Calculated properties

According to r2SCAN, a N substitutional on O (4-fold site) in M'-yttrium tantalate in P2/c, #13 (6.25% N) has a net spin moment of the cell of 0.999 μB and a largest spin moment on one atom of 0.481 μB.

At the PBE level, a neutral Na vacancy in jadeite (NaAlSi2O6) in C2/c (40-atom cell) shows a mean outward shift of the defect site's first shell of neighbours of 0.029 Å and a largest shift of a host atom of 0.089 Å.